Q: What does RPBE on rescaled r2SCAN geometries give for cleavage through a sheet of Pd on Mo sites in the (100) plane of Mo (molybdenum) (Im-3m, no. 229) (2.52 Pd per nm² or 1 per 4 primitive cells of the plane, neutral cell, cut between atomic planes 1.58 Å apart) (remark: not checked against measurements; may be of another magnetic state)?
A: The change in the work of rigid separation from the pure host value, per palladium atom is -2.42 eV, the rigid-block cohesive strength estimated at the separation of maximum traction in r2SCAN is 32.1 GPa and the relative change in maximum cleavage stress with respect to the pristine crystal, estimated at the separation where the r²SCAN traction peaks is -13.6 %.